{"compound": "the reaction CH3C(C)C(C)CH* + O* → CH2C(C)C(C)CH* + OH* on Ru(10-11)", "method": "rev-vdW-DF2", "remark": "this method missed its lab check; the barrier may be too low, as DFT didn't follow the whole path", "activation barrier from the separately adsorbed reactants [eV]": 1.26}
{"compound": "the reaction HBr* + O* → OH* + Br* on Mo(110)", "method": "optB88-vdW//rev-vdW-DF2", "remark": "the same calculation in rev-vdW-DF2 missed its lab check", "activation barrier from the separately adsorbed reactants [eV]": 0.02}
{"compound": "step in which adsorbed CH2CHCHCH2 and adsorbed O react to give adsorbed CH2CHCCH2 and adsorbed OH on Rh(111)", "method": "optB88-vdW//rev-vdW-DF2", "remark": "the same calculation in rev-vdW-DF2 missed its lab check", "activation barrier from the separately adsorbed reactants [eV]": 1.49}